DFT results

* gallium nitride/a-Al0.8Ga0.2O1.29N0.14 interface: r2SCAN with hybrid band edges (remark: a learned potential made the glass; this method failed a lab check: barrier for electrons) conduction band discontinuity (barrier for electrons) 1.754 eV
* film of tetragonal zinc aluminum telluride (100) on orthorhombic tetraindium triselenide (010): r2SCAN+rVV10 with HSE06 band edges E_v(ZnAl2Te4) - E_v(In4Se3) -2.10 eV, E_c(ZnAl2Te4) - E_c(In4Se3) -0.53 eV
* C2/c LaNbO4(22-1) on Pnma YF3(101): r2SCAN+rVV10 with HSE06 band edges E_v(LaNbO4) - E_v(YF3) 2.94 eV, E_c(LaNbO4) - E_c(YF3) -2.11 eV
* F-43m ZnSe(110) on P-4m2 HgCdTe2(100) [zincblende (110)]: r2SCAN+rVV10 with HSE06 band edges E_v(ZnSe) - E_v(HgCdTe2) -0.78 eV, E_c(ZnSe) - E_c(HgCdTe2) 1.13 eV